Simulation summary

one-shot HSE06 on r2SCAN+rVV10 orbitals and geometries predicts that a free-standing (101) film of 6 cation layers cut from tetragonal (P42/nmc) ZrO2 (indexed on a 3.6 × 3.6 × 5.2 Å cell, 1×2 cell, bare, doped with 2 La for Zr and 1 O vacancy per 91 Å² cell, dopants in the outermost cation layer) (remark: the same calculation in r2SCAN+rVV10 missed its lab check; the doped film is only metastable with the dopants in the middle) has an energy of segregation from the slab's innermost layers (negative when energetically favourable) of -1.681 eV per La.